First-principles data

| crystal | symmetry | system | observed | functional | computed electronic band gap [eV] |
|---|---|---|---|---|---|
| Ga₄CO₄ | I4̄ | uniaxial strain ε = +1% along [110] | - | HSE06 | 3.5 |
| YPt₂B₂C | I4/mmm | - | band gap 0 eV (LuNi2B2C type, a metal, no gap) | r²SCAN-L | 0.0 |